Calculated properties

Nb5Ge3 (space group P63/mcm) by PBEsol -> electronic density of states near the Fermi level (within about 0.4 eV) 0.738 states/eV per atom
CdI2-type PdTe₂, silicon substitutional on palladium, sublattice concentration 1/9 by MS-PBEl -> electronic density of states near the Fermi level (within about 0.4 eV) 0.433 states/eV per atom
In₂GaAl₃Sb₆ (space group Pmm2), tin substitutional on aluminum (site 1 of 2), sublattice concentration 1/6 by SevenNet-0 (machine-learned potential) -> substitution energy 0.43 eV
MgCuSb (space group Cmc2₁), tin substitutional on antimony, sublattice concentration 1/8 by r2SCAN+SOC (remark: doubtful: it includes the strain energy of another functional's geometry) -> substitution energy 0.31 eV